First-principles data

Within B3LYP-D4/C-PCM, the third intermediate in the aqueous cleavage of the Si-O bond of Si(OH)F2-OSiH3 (a cluster model of SiO2) by water (helped by acetic acid) (3 further explicit waters, etchant at 1 mol/L, associative path; at this point: adduct) is found to have a Si(central)–O(leaving) bond length of 1.886 Å. The reaction Al-O + HF → Al-F + H-O of one molecule with one Al-O bond in HfAl₂O₅ (amorphous) (at one 1.85 Å bond picked for a low transition state, with the attacked Al bonded to 5 O, and the leaving O to 3 Al at angles of 95° and 125° to the bond) was studied in r2SCAN+rVV10 (remark: this method missed its lab check on reaction energies; a learned potential made the glass; other bonds change too; the search is unsure in glasses with a metal; the molecule falls apart with no barrier; the attacked bond doesn't fully break), where its E(product) − E(empty glass) − E(free molecule) equals -0.86 eV. a self-supporting (100)-cut sheet of orthorhombic HfO₂ (polar space group Pmn2_1, No. 31) made up of 12 layers of cations (indexed on a 3.4 × 5.1 × 3.8 Å cell, bare) was studied in r2SCAN+rVV10 (remark: not checked against measurements), where its projection of the mid-slab polar displacement onto its bulk direction, normalized by the bulk magnitude equals 100 %, its absolute in-plane polar displacement of the cations with respect to the anions at mid-film equals 0.314 Å and its absolute value of the out-of-plane polar displacement u_OOP (cations relative to anions, slab centre) equals 0.000 Å. the gas-phase dissociation SiF2ClI⁻ → SiF2Cl + I⁻ was studied in ωB97M-V//ωB97X-D3(BJ) (remark: not checked against measurements), where its 0 K dissociation energy equals 1.34 eV. the reaction cyclo[C(CH2CH3)CH2CHCHCHCH]* → PhEt* + H* on Mo(111) (PhEt: ethylbenzene) was studied in rev-vdW-DF2 (remark: this method missed its lab check), where its ETS − EIS, with the adsorbed reactant as initial state equals 0.32 eV. The Hᵢ–V(Ga) pair in InGaZnO₄ (P2/m) (Ga and Zn ordered in rows, charge -1, spin 1/2, about C1 symmetry, nucleus: Ga with 5 O at 1.89 to 2.15 Å, 3.86 Å from the atom with the most spin) was studied in PBEsol on HSE06 geometries (remark: this charge is never the stable one; the isotropic part lacks core polarization), where its A_iso(⁶⁹Ga) equals -8.93 MHz and its axial hyperfine coupling constant b of ⁶⁹Ga (with A∥ = a + 2b) equals 1.36 MHz. Within ωB97M-V/SMD//B3LYP-D4, the aqueous cleavage of the Hf-O bond of Hf(OH)3-OTi(OH)3 (a cluster model of doped or mixed HfO2) by HF2⁻ (3 further explicit waters, etchant at 1 mol/L, a path on which the metal first binds the new group) (remark: this method missed its lab check; the change with temperature is unreliable; another path, with a much lower barrier, may be taken instead; the metal has fewer neighbors than in many solids, so may react far more easily than its film; the metal may hold too few waters; ωB97M-V's barriers on metals are below measured ones; forms with a further bridge, which can be much lower, were left out) is found to have a Gibbs free energy of activation ΔG‡ at 80 °C for the greatest climb from the reactants or any previously reached minimum of 69.5 kJ mol⁻¹ and a log₁₀(k_TST/s⁻¹) per bond (80 °C, [etchant] = 1 M) of 2.6. LaNi2Al3 (Cmcm) (r2SCAN structure, axes c < b < a) was studied in r²SCAN, where its Sharvin conductance per unit area through the (001) plane equals 0.355 ×10¹⁵ S/m², its Sharvin conductance per unit area through the (100) plane equals 0.438 ×10¹⁵ S/m², its Sharvin conductance per unit area through the (010) plane equals 0.374 ×10¹⁵ S/m², its Sharvin conductance per unit area through the (110) plane equals 0.406 ×10¹⁵ S/m², its Sharvin conductance per unit area through the (101) plane equals 0.369 ×10¹⁵ S/m² and its Sharvin conductance per unit area through the (011) plane equals 0.341 ×10¹⁵ S/m².